DFT results

r²SCAN run on Y₂Ni₄InGe₃ [P-4m2] finished: reflectivity (450 nm) = 39 %, reflectivity (550 nm) = 49 %, reflectivity (633 nm) = 53 %, reflectivity (650 nm) = 53 %